DFT results

exit-channel complex of the gas-phase HfI4 + SiH2Cl2 → Hf(SiHCl2)I3 + HI silylation, multiplicity: singlet | ωB97X-D3(BJ) | hydrogen–iodine distance for the bond that the reaction forms 1.61 angstrom | Mayer bond order (MBO) of the H–I bond created during the reaction 0.95
gas-phase adduct of MoI4 with H2O2 preceding protonolysis to Mo(OOH)I3 and HI, triplet spin state | ωB97X-D3(BJ) | hydrogen–iodine distance for the bond that the reaction forms 2.59 angstrom | Mayer bond order (MBO) of the H–I bond created during the reaction 0.08
homogeneous gas-phase silylation step MoO2I2 + SiH2Cl2 → MoO2(SiHCl2)I + HI | ωB97X-D3(BJ) | H-I bond length in the second product (bond formed by the reaction) 1.61 angstrom | Mayer bond order (MBO) of the newly formed H–I bond in the second product 0.99